We ran GW (G₀W₀@PBE) on LiHNb2O6 (R3) (at 6 GPa) and found that its theoretical band-gap energy is 4.21 eV. We ran GW (G₀W₀@PBEsol) on 4H-silicon and found that its theoretical band-gap energy is 1.04 eV. In experiments on Si (diamond-type), the band gap is 1.1 eV (indirect). We ran DFT (PBE) on TaSbO5 (Pm) (-0.8% biaxial strain in the (100) plane) and found that its theoretical band-gap energy is 1.62 eV. We ran DFT-LDA on As4S4TeSe (Imm2) (-1.5% axial strain in the [100] direction) and found that its theoretical band-gap energy is 1.31 eV. When Sn2ZnMgO6 (R3) (under biaxial strain of -1% in the (0001) plane) is calculated with PBE+D3, the theoretical band-gap energy is 1.77 eV. We ran DFT (PBEsol) on PdNi3Ge2Si2 (Pm) (+3% uniaxial strain along [001], other dimensions held) and found that its theoretical band-gap energy is 0.00 eV. When ZrI4 (P2/c) (+2.4% uniaxial strain along [100], other dimensions held) is calculated with DFT-LDA, the theoretical band-gap energy is 1.65 eV. When Hf2NbC2N (P3m1) is calculated with revPBE, the theoretical band-gap energy is 0.00 eV. When β-molybdenum disilicide (P6_222) is calculated with DFT (PBE) (remark: doubtful: the gap is so narrow that the bands may be crossed or inverted), the theoretical band-gap energy is 0.05 eV. When HfTiO4 (Pc) (+0.75% uniaxial strain along [001]) is calculated with HSE06 hybrid DFT, the theoretical band-gap energy is 4.80 eV. Measurements on HfTiO4 (orthorhombic, Pbcn) find an optical gap of 3.42 eV (film, annealed, indirect allowed transition, XPS Hf:Ti 0.38:0.62, optical absorption). We ran DFT-LDA on FePd6In (P4/mmm) (on the lattice of FePd6Au) and found that its theoretical band-gap energy is 0.00 eV. When SnSi3 (P-4m2) is calculated with DFT-LDA, the theoretical band-gap energy is 0.23 eV.